AlB2-type NbB2, +0.8% (10-10) biaxial strain by PBEsol+SOC -> lowest zone-center optical phonon frequency (negative if imaginary) 416.2 cm^-1